Calculated properties

HfRhIn [#63]
functional: r2SCAN
reflectance at 450 nm: 46 %
reflectance at 550 nm: 52 %
reflectance at 633 nm: 55 %
reflectance at 650 nm: 55 %

ScAg2In4 [#123]
functional: r2SCAN
reflectance at 450 nm: 60 %
reflectance at 550 nm: 61 %
reflectance at 633 nm: 62 %
reflectance at 650 nm: 63 %